| Crystal | Symmetry | Method | Volume [Å³/atom] |
|---|---|---|---|
| ordered Sb2Se0.5Te2.5 | C2/m, monoclinic | PET-OMAD-S (machine-learned potential) | 30.5 |
| TiSnPtSe6 | Cm, monoclinic | PET-OMat-S+D3(BJ) (machine-learned potential) | 22.1 |